Within LC-ωPBE-D3(BJ)/SMD//B3LYP-D4, the aqueous cleavage of the Si-N bond of Si(OPO(OH)2)(OH)2-NHSiH3 (a cluster model of nitride in phosphoric acid) by HF with HCl (3 further explicit waters, etchant at 1 mol/L, its parts already together, associative path) (remark: this method missed its lab check) is found to have a reactant-complex free energy at 25 °C, referenced to the free reactants of -21.3 kJ/mol, a Gibbs free energy of the first transition state (Si-F bond formation and H transfer) relative to the separated reactants at 25 °C of -8.5 kJ/mol, a Gibbs free energy change for forming the intermediate adduct from the separated reactants at 25 °C of -60.1 kJ/mol, a free energy of the second transition state (Si–N bond breaking) relative to the isolated reactants at 25 °C of -35.0 kJ/mol and a G(product complex) − G(separated reactants) at 25 °C of -81.1 kJ/mol.
Within DLPNO-CCSD(T)/CBS//B3LYP-D4 plus ωB97M-V/SMD solvation, the aqueous-phase F⁻ attack that cleaves the Si–N bond of the SiN_x model cluster SiF₃-NHSiH₃ (4 further explicit waters, etchant at 1 mol/L, associative path) (remark: this method missed its lab check) is found to have a reactant-complex free energy at 25 °C, referenced to the free reactants of 18.1 kJ/mol, a relative Gibbs energy of TS1 (Si-F formation, 25 °C, separated reactants taken as zero) of 24.8 kJ/mol, a relative Gibbs energy of intermediate 1 (adduct, 25 °C, separated reactants = 0) of -31.6 kJ/mol, a free energy of the second transition state (formation of the Si–O bond) relative to the isolated reactants at 25 °C of 1.5 kJ/mol, a Gibbs energy ΔG of the 2nd intermediate (addition complex) relative to the infinitely separated reactants at 25 °C of 2.3 kJ/mol and a relative free energy of TS3 (2 H transfers, 25 °C, isolated reactants = 0) of 20.9 kJ/mol.
the cleavage of the Si–N bond of the silicon nitride cluster model SiF₃-NHSiH₃ by HF in aqueous solution (1 further explicit water, etchant at 1 mol/L, associative path) was studied in ωB97M-V/SMD//B3LYP-D4 (remark: this method missed its lab check), where its reactant-complex free energy at 25 °C, referenced to the free reactants equals 24.8 kJ/mol, its Gibbs free energy of the first transition state (Si-F bond formation and H transfer) relative to the separated reactants at 25 °C equals 29.8 kJ/mol, its relative Gibbs energy of intermediate 1 (adduct, 25 °C, separated reactants = 0) equals 24.9 kJ/mol, its Gibbs free energy of the second transition state (H transfer) relative to the separated reactants at 25 °C equals 46.5 kJ/mol, its Gibbs energy ΔG of the 2nd intermediate (addition complex) relative to the infinitely separated reactants at 25 °C equals -29.5 kJ/mol and its G_rel of the 3rd TS (Si-O bond-forming step, T = 25 °C, zero at separated reactants) equals -20.4 kJ/mol.
the aqueous oxidation of the Si-Si bond of SiH2-SiH2 in the ring SiH2(SiH2)5 (a cluster model of amorphous silicon) by H2O2 (3 further explicit waters, etchant at 1 mol/L, multistep oxidation) was studied in ωB97M-V/SMD//B3LYP-D4 (remark: this method missed its lab check), where its reactant-complex free energy at 25 °C, referenced to the free reactants equals 29.5 kJ/mol, its Gibbs free energy change for forming the intermediate adduct from the separated reactants at 25 °C equals 107.0 kJ/mol, its relative Gibbs energy of TS2 at 25 °C (forming Si-O, breaking Si-Si and O-O, transferring H, separated reactants = 0) equals 128.7 kJ/mol and its G(product complex) − G(separated reactants) at 25 °C equals -453.5 kJ/mol.